Calculated properties

With TASK, we obtain for V_O with added Cl near the a-HfO<sub>2</sub>/a-In<sub>2</sub>O<sub>3</sub> interface (at a depth of 2.0 Å in amorphous HfO<sub>2</sub> from interface 1) (remark: one site in one model; shallow levels aren't counted; includes a wider rearrangement of the stack) a thermodynamically stable charge state with E<sub>F</sub> at the valence band maximum of amorphous In<sub>2</sub>O<sub>3</sub> of 3 e and a q at E<sub>F</sub> = E<sub>CBM</sub> of amorphous In<sub>2</sub>O<sub>3</sub> of 1 e.